First-principles data

compound  system  functional  remark  result
product complex for the gas-phase ligand-exchange reaction RhHCl2 + AlH3 → RhH2Cl + AlH2Cl  triplet  PW6B95-D3(BJ)//ωB97X-D3(BJ)  not checked against measurements  298 K enthalpy referenced to the isolated reactants -215.8 kJ/mol
4H-SiC (P63mc) doped with titanium to 1.3×10²¹ cm⁻³ (2.78% of the carbon sites)  periodic array of neutral dopants, site beside 4 Si (quasi-cubic), at the undoped r2SCAN lattice, second-lowest competing form, site symmetry m  r²SCAN  not checked against measurements  energy relative to the preferred form with site symmetry m 0.80 eV; mean nearest-neighbour distance of titanium 2.351 Å; distance from Ti to its closest neighboring atom 2.049 Å; length of the longest bond between titanium and its nearest neighbours 2.671 Å; shift of Ti away from its nominal lattice site 1.33 Å